In experiments on Bi2Te3 (R-3m), the formation enthalpy is -77.4 kJ/mol (298 K).
Q: What does r2SCAN give for rhombohedral Bi2Te3 [R-3m]?
A: The ΔE<sub>f</sub> is -0.27 eV per atom.

Q: What does HSE06 give for strontium copper oxide (Sr<sub>2</sub>Cu<sub>2</sub>O<sub>5</sub>) [Pbam]?
A: The ΔE<sub>f</sub> is -1.47 eV per atom.

Q: What does r2SCAN give for RbMnO2 [P-1]?
A: The ΔE<sub>f</sub> is -1.97 eV per atom.

Task: estimate the r2SCANh result for Be2Sn2SbP3 [C2].
Answer: ΔE<sub>f</sub> -0.20 eV per atom

Task: estimate the HSE06 result for cesium copper cadmium sulfide (CsCuCdS<sub>2</sub>) [I-4m2].
Answer: ΔE<sub>f</sub> -0.81 eV per atom

Task: estimate the r2SCAN+rVV10 result for HgSi<sub>8</sub>S [R3m].
Answer: ΔE<sub>f</sub> -0.06 eV per atom

Task: estimate the HSE06 result for Al<sub>2</sub>SeS<sub>2</sub> [I4<sub>1</sub>md].
Answer: ΔE<sub>f</sub> -1.14 eV per atom

Q: What does r2SCAN+rVV10 give for HgIn<sub>4</sub>Te<sub>2</sub>Se [P2/m]?
A: The ΔE<sub>f</sub> is -0.34 eV per atom.

Q: What does HSE06+D3 give for CdInAsS [R3m]?
A: The ΔE<sub>f</sub> is -0.49 eV per atom.

Q: What does r2SCAN give for hafnium platinum silicide (HfPtSi) [Pnma]?
A: The ΔE<sub>f</sub> is -1.16 eV per atom.

Q: What does r2SCAN give for Mn5Co [Cmmm]?
A: The ΔE<sub>f</sub> is -0.06 eV per atom.

Q: What does r2SCAN+rVV10 give for Mg<sub>4</sub>Te<sub>3</sub>Se [Pmm2]?
A: The ΔE<sub>f</sub> is -1.12 eV per atom.

Task: estimate the r2SCAN result for V<sub>12</sub>Ge<sub>3</sub>Sb [Pmmm].
Answer: ΔE<sub>f</sub> -0.35 eV per atom

Task: estimate the r2SCAN+U result for Mn2VO5 [C2/c].
Answer: ΔE<sub>f</sub> -2.20 eV per atom

Q: What does r2SCAN give for Ca<sub>2</sub>Cu<sub>2</sub>Ga intermetallic [Immm]?
A: The ΔE<sub>f</sub> is -0.30 eV per atom.

Task: estimate the r2SCAN+U result for magnesium tungsten oxide (Mg<sub>4</sub>W<sub>2</sub>O<sub>9</sub>) [C2/c].
Answer: ΔE<sub>f</sub> -2.62 eV per atom

Q: What does r2SCAN give for LaPdSn3 [I4mm]?
A: The ΔE<sub>f</sub> is -0.65 eV per atom.

Task: estimate the r2SCAN result for Sc2Ti2N3 [C2/m].
Answer: ΔE<sub>f</sub> -1.83 eV per atom

Task: estimate the r2SCAN result for Ni<sub>13</sub>Zn<sub>3</sub> intermetallic [Im-3m].
Answer: ΔE<sub>f</sub> -0.08 eV per atom

Q: What does r2SCAN give for monoclinic SrBiO<sub>3</sub>?
A: The ΔE<sub>f</sub> is -2.00 eV per atom.

Q: What does r2SCAN give for Ni2Zn3Ge [Fd-3m]?
A: The ΔE<sub>f</sub> is -0.21 eV per atom.

Q: What does r2SCAN give for Ag<sub>6</sub>ZnSn intermetallic [Amm2]?
A: The ΔE<sub>f</sub> is 0.03 eV per atom.

Q: What does HSEsol give for magnesium cadmium zinc selenide (Mg<sub>2</sub>CdZn<sub>2</sub>Se<sub>5</sub>) [Imm2]?
A: The ΔE<sub>f</sub> is -1.04 eV per atom.

Task: estimate the r2SCAN+U result for zinc vanadium oxide (ZnV<sub>3</sub>O<sub>7</sub>) [Pnma].
Answer: ΔE<sub>f</sub> -2.29 eV per atom